Compound & Space group & System & Theory & Eb of one added H atom [eV] & Partial atomic volume of a single added H atom [Å³] & net cell magnetic moment change ΔM for one added H atom [Bohr magnetons] \\
\hline
monoclinic N6 Zr5 & C2/m, #12 & H interstitial defect (H_i) & r2SCAN & -0.33 & 1.2 & 0.00 \\